DFT results

Ag2PdF4 [P21/c]
functional: DFT-r2SCAN
B<sub>0</sub>: 58 GPa

zinc-blende indium phosphide [#216]
functional: r²SCAN+rVV10
band-gap shift per unit pressure: 81.2 meV/GPa
computed change in band gap per unit volumetric strain: -5.75 eV
computed V(∂E<sub>g</sub>^dir/∂V): -5.75 eV
bulk modulus: 70.8 GPa
experimental value: pressure slope of the gap 87.1 meV/GPa (single crystal, 1.3e+19 carriers per cm³, 298 K, direct gap, n-type, linear coefficient of quadratic fit, photoluminescence), bulk modulus 72.5 GPa

Hf<sub>2</sub>PdAl<sub>8</sub> [#123]
functional: DFT-r2SCAN
R(450 nm): 54 %
R(550 nm): 51 %
R(633 nm): 51 %
R(650 nm): 52 %

CsTlAgCl<sub>4</sub> [#63]
functional: r²SCAN+rVV10
Ag–Cl nearest-neighbor distance: 2.51 Å
Tl–Cl nearest-neighbor distance: 3.23 Å
Cs–Cl nearest-neighbor distance: 3.28 Å

Sc<sub>2</sub>Ni<sub>9</sub>Al [#123]
functional: DFT-r2SCAN
magnetization: 0.17 T
DOS spin polarization at E<sub>F</sub>: -75 %

Y<sub>2</sub>SCl<sub>4</sub> [#15]
functional: r²SCAN + spin-orbit coupling
band gap E<sub>g</sub> including spin-orbit coupling (r2SCAN): 3.90 eV

K<sub>2</sub>Co(HPO<sub>3</sub>)<sub>2</sub>·2H<sub>2</sub>O [#12]
functional: r²SCAN+U
effective hole mass parallel to b: 1.5 m_e

Tl<sub>8</sub>HgS<sub>4</sub> [#166]
functional: r²SCAN+rVV10
small-sphere absorption in water over the 400–700 nm range: 9.9 μm²/μm³
small-sphere absorption in water over the 700–1350 nm range: 2.3 μm²/μm³

Ca<sub>5</sub>AgO<sub>6</sub> [#12]
functional: DFT-r2SCAN
elastic stiffness constant C<sub>46</sub>: -3.6 GPa

K<sub>2</sub>TaF<sub>7</sub> (potassium heptafluorotantalate) [#62]
functional: DFT-r2SCAN
spin-orbit-corrected cohesive energy E<sub>coh</sub>: 5.00 eV per atom

Na3LiNp2N6 [C2/m]
functional: DFT-r2SCAN
non-SOC r2SCAN band gap: 0.74 eV

Ni<sub>8</sub>Bi<sub>8</sub>SI [#75]
functional: DFT-r2SCAN
Ni 3d PDOS at E<sub>F</sub> (states/eV/Ni atom): 0.69
Bi 6s PDOS at E<sub>F</sub> (states/eV/Bi atom): 0.016
Bi 6p PDOS at E<sub>F</sub> (states/eV/Bi atom): 0.32
S 3p PDOS at E<sub>F</sub> (states/eV/S atom): 0.55
I 5p PDOS at E<sub>F</sub> (states/eV/I atom): 0.22

Ca3ZnAl4O10 [Pca21]
functional: DFT-r2SCAN
density of states effective mass for electrons: 0.45 m_e
effective conduction band density of states (300 K): 7.6e+18 per cm³
gap to the next-higher conduction band: 0.47 eV
effective hole mass: 7.8 m_e
hole density-of-states effective mass: 11 m_e
effective density of states at the valence band edge at 300 K: 8.8e+20 per cm³

Ba<sub>2</sub>ZnSi [#11]
functional: DFT-r2SCAN
reflectance trough wavelength: 600 nm
reflectivity at the dip wavelength: 37 %

La<sub>2</sub>Ni<sub>3</sub>InSn<sub>4</sub> [#115]
functional: DFT-r2SCAN
average volume per atom: 22 Å^3/atom

Ce<sub>2</sub>Rh<sub>3</sub>Si<sub>5</sub> [#72]
functional: DFT-r2SCAN
rigidity modulus: 70.8 GPa
Young's modulus E: 182 GPa
Poisson's ratio: 0.28
density ρ: 7.16 g/cc
bulk modulus: 139 GPa
universal anisotropy index A^U: 0.33